{"formula": "Al4PAs2Sb", "sg": "Pm", "xc": "PET-MAD-S 1.6 (machine-learned potential)", "lowest ω_opt(Γ) (< 0 if imaginary) [cm-1]": 58.43}
{"formula": "BiSb5Te9", "case": "sheet, -2% uniaxial strain in its plane, at right angles to a shortest lattice vector", "xc": "revPBE", "electron affinity (EA) [eV]": 4.2}
{"formula": "cobalt zinc telluride CoZn2Te3", "sg": "Imm2", "xc": "DFT-PBE", "E_form [eV per atom]": -0.2}
{"formula": "Y2SiGeO7", "sg": "Cm", "xc": "DFT-PBEsol", "electron band mass [m_0]": 0.47}
{"formula": "HfZrGe2O8", "sg": "C222", "xc": "MACE-MPA-0 (machine-learned potential)", "volume per atom [Å^3/atom]": 13}
{"formula": "Na4PbO3", "sg": "Cc", "xc": "DFT (LDA)", "E_form [eV per atom]": -1.4}
{"formula": "titanium tungsten carbide TiWC", "sg": "P3m1", "xc": "DFT-r2SCAN", "C13 [GPa]": 131.3, "C33 [GPa]": 498.4, "C44 [GPa]": 111.5, "ν_VRH": 0.282, "vL (polycrystal) [km/s]": 6.324, "transverse sound velocity vt of the polycrystalline aggregate [km/s]": 3.482}
{"formula": "LuSi2NbO8", "sg": "I-4m2", "case": "+3% biaxial strain in the (001) plane", "xc": "DFT-PBEsol", "unit-cell parameter a [Å]": 6.790, "cell parameter along the c axis [Å]": 5.835, "crystallographic density Dx [g/cm3]": 5.580, "average nearest-neighbor distance [Å]": 1.734, "minimum first-shell distance around Lu [Å]": 2.234, "maximum first-shell bond length around lutetium [Å]": 2.304}
{"formula": "GeSi3O8", "sg": "C2/m", "xc": "PET-OMAD-S+D3(BJ) (machine-learned potential)", "volume per atom [Å^3/atom]": 8}
{"formula": "Ga5P4As", "sg": "R3m", "xc": "PET-OMat-S (machine-learned potential)", "volume per atom [Å^3/atom]": 21}
{"formula": "YNbO4", "sg": "Cmmm", "case": "at 4.5 GPa", "xc": "DFT-r2SCAN", "computed direct gap Eg,dir [eV]": 2.990, "expt.": "YNbO4 (C2/c) at ambient pressure: band gap 4.1 eV"}
{"formula": "intermetallic MgSc2Al", "sg": "Fm-3m", "xc": "DFT-PBEsol", "electronic density of states near the Fermi level (within about 0.2 eV) [states/eV per atom]": 0.660, "avg. Fermi velocity vF [10⁵ m/s]": 3.167}